{"formula": "ordered In0.75Al0.25P0.5Sb0.5", "sg": "Pmm2, no. 25", "case": "in the unit cell of In3AlP2As2", "xc": "DFT-PBEsol", "theoretical VBM–CBM gap [eV]": 0.47}
{"formula": "K2SF4Cl2", "sg": "I4/m, no. 87", "xc": "HSE03", "theoretical VBM–CBM gap [eV]": 2.78}
{"formula": "tetragonal HfSrO3", "case": "(001) plane strained biaxially by +2%", "xc": "DFT-PBEsol", "theoretical VBM–CBM gap [eV]": 4.02, "experiment": "unstrained HfSrO3 (cubic perovskite, Pm-3m): band gap = 6.1 eV"}
{"formula": "Nb3V4", "sg": "I4/mmm, no. 139", "xc": "DFT-r2SCAN", "theoretical VBM–CBM gap [eV]": 0.00}
{"formula": "CdZnSrF6", "sg": "P312, no. 149", "xc": "MN15", "theoretical VBM–CBM gap [eV]": 8.24}
{"formula": "WO3", "sg": "P21/c, no. 14", "xc": "HISS", "theoretical VBM–CBM gap [eV]": 3.65, "experiment": "WO3 (monoclinic): band gap = 2.6 eV (approximate value)"}
{"formula": "GaCa3O", "sg": "Pm-3m, no. 221", "case": "+1.6% biaxial strain in (001), no Poisson relaxation", "xc": "DFT (LDA)", "theoretical VBM–CBM gap [eV]": 0.00}
{"formula": "A15 PtV3", "case": "(001) plane strained biaxially by +0.8%", "xc": "DFT-PBEsol", "theoretical VBM–CBM gap [eV]": 0.00, "experiment": "unstrained PtV3 (A15, Pm-3n): band gap = 0 eV (a metal, no gap)"}
{"formula": "LuHfTaO6", "sg": "P42nm", "xc": "DFT-HSE06", "theoretical VBM–CBM gap [eV]": 5.18}
{"formula": "C2I4S2", "sg": "P21/c", "xc": "DFT (LDA)", "theoretical VBM–CBM gap [eV]": 1.22}
{"formula": "ordered GeS0.5SeTe0.5", "sg": "P3m1, no. 156", "case": "in the unit cell of Pt2SSe2Te", "xc": "DFT-HSE06", "theoretical VBM–CBM gap [eV]": 0.00}
{"formula": "TaVGe4", "sg": "C2/m, no. 12", "case": "pressure: 5 GPa", "xc": "DFT-HSE06", "theoretical VBM–CBM gap [eV]": 0.00}
{"formula": "CrTiSi3C5", "sg": "P3m1", "case": "+1% biaxial strain in the (0001) plane", "xc": "DFT-PBEsol", "theoretical VBM–CBM gap [eV]": 0.00}
{"formula": "Au3InBi2", "sg": "I4/mmm", "xc": "optB88-vdW", "theoretical VBM–CBM gap [eV]": 0.00}
{"formula": "Zn3Hf", "sg": "P4/mmm, no. 123", "xc": "DFT-HSE06", "theoretical VBM–CBM gap [eV]": 0.00}
{"formula": "BaZnAsF", "sg": "P4/nmm", "xc": "DD-RSH-CAM", "theoretical VBM–CBM gap [eV]": 1.48}
{"formula": "wurtzite ZnS", "sg": "P63mc, no. 186", "xc": "HISS", "theoretical VBM–CBM gap [eV]": 3.99, "experiment": "band gap = 3.91 eV (2H, 2 K, gap at Gamma)"}
{"formula": "ZnCoPb2O2Se2", "sg": "P3m1, no. 156", "xc": "HISS", "remark": "not the ground state", "theoretical VBM–CBM gap [eV]": 2.40}
{"formula": "ordered Ba0.75Sr0.25", "sg": "I4/mmm, no. 139", "xc": "DFT-HSE06", "theoretical VBM–CBM gap [eV]": 0.00}
{"formula": "ordered Zr2Sn0.5Ge0.5", "sg": "Imma, no. 74", "xc": "GAM", "theoretical VBM–CBM gap [eV]": 0.00}
{"formula": "AgPdSc2", "sg": "Immm, no. 71", "xc": "DFT-HSE06", "theoretical VBM–CBM gap [eV]": 0.00}
{"formula": "LaPd3Si", "sg": "P4mm", "xc": "DFT-HSE06", "theoretical VBM–CBM gap [eV]": 0.00}
{"formula": "Al2CO", "sg": "R-3m, no. 166", "xc": "DFT-PBEsol", "theoretical VBM–CBM gap [eV]": 0.60}
{"formula": "In2Ir", "sg": "C2/m, no. 12", "case": "(001) plane strained biaxially by +4.5%", "xc": "r²SCAN+SOC", "theoretical VBM–CBM gap [eV]": 0.00}